Simulation summary

Within r2SCAN+rVV10, ThOF2 (I41/amd) is found to have a magnetic moment per atom of 0.00 μB/atom. NaH6TeO6F (R3) was studied in r2SCAN+rVV10, where its magnetic moment per atom equals 0.00 μB/atom. Within PBE, Bi2GeO4F2 (I4/mmm) is found to have a magnetic moment per atom of 0.00 μB/atom. Li4SrBi2 (R-3m) was studied in r2SCAN, where its magnetic moment per atom equals 0.00 μB/atom. Within optB86b-vdW, RbSbO3 (R-3) is found to have a magnetic moment per atom of 0.00 μB/atom. Within r2SCAN, Ti10Sn7 (P-31m) is found to have a magnetic moment per atom of 0.00 μB/atom. NiPtO2 (R-3m) was studied in r2SCAN, where its magnetic moment per atom equals 0.26 μB/atom. Within HSE06, LiMnP (P4/nmm) is found to have a magnetic moment per atom of 0.00 μB/atom. Mo5Be2B4 (Cmmm) was studied in r2SCAN, where its magnetic moment per atom equals 0.00 μB/atom. Ba2FeH6 (Fm-3m) was studied in PBE, where its magnetic moment per atom equals 0.00 μB/atom. Within r2SCAN, Ta3C2 (Cmcm) is found to have a magnetic moment per atom of 0.00 μB/atom. Within r2SCAN, Cs2CeF6 (Fm-3m) is found to have a magnetic moment per atom of 0.00 μB/atom. MgCd2MnTe4 (Pmn2_1) was studied in r2SCAN+rVV10, where its magnetic moment per atom equals 0.00 μB/atom. KNi2AlO6 (C2/m) was studied in r2SCAN+rVV10, where its magnetic moment per atom equals 0.00 μB/atom. Zr3Nb2Bi3 (P6_3/mcm) was studied in r2SCAN, where its magnetic moment per atom equals 0.00 μB/atom. Within r2SCAN, rock salt lanthanum monoselenide is found to have a magnetic moment per atom of 0.00 μB/atom. Within r2SCAN+rVV10, Li9Rh4Cd2In5 (Pmm2) is found to have a magnetic moment per atom of 0.00 μB/atom. Within r2SCAN, Ba5Te3I4 (C2/m) is found to have a magnetic moment per atom of 0.00 μB/atom. W2Be10C7 (R3m) was studied in r2SCAN+rVV10, where its magnetic moment per atom equals 0.00 μB/atom. Within r2SCAN+U+rVV10, MnTcO3 (R-3) is found to have a magnetic moment per atom of 0.40 μB/atom. CaNiSi (Pnma) was studied in PBE, where its magnetic moment per atom equals 0.00 μB/atom. Rb3NiCl5 (C2/m) was studied in r2SCAN+U, where its magnetic moment per atom equals 0.00 μB/atom. Within r2SCAN, K2CaSi4 (R3m) is found to have a magnetic moment per atom of 0.00 μB/atom. La2Yb7As6 (R-3) was studied in PBE, where its magnetic moment per atom equals 0.00 μB/atom. CsKPb2F6 (I-42m) was studied in r2SCAN, where its magnetic moment per atom equals 0.00 μB/atom. Within r2SCAN+rVV10, Li3BF2 (P-6m2) is found to have a magnetic moment per atom of 0.00 μB/atom. YZrO2N (Pna2_1) was studied in r2SCAN, where its magnetic moment per atom equals 0.00 μB/atom. La2ReO6 (P2_1/c) was studied in r2SCAN (remark: the magnetic order is undecided), where its magnetic moment per atom equals 0.11 μB/atom. Within r2SCAN, Li3AuO (Pm-3m) is found to have a magnetic moment per atom of 0.00 μB/atom. CoNbCl6 (R3) was studied in r2SCAN+U+rVV10, where its magnetic moment per atom equals 0.25 μB/atom. Within optB86b-vdW, Tm(OH)3 (thulium trihydroxide) (P1) (remark: 4f moments left out) is found to have a magnetic moment per atom of 0.00 μB/atom. La2RuSbSe (P4/nmm) was studied in PBE, where its magnetic moment per atom equals 0.00 μB/atom.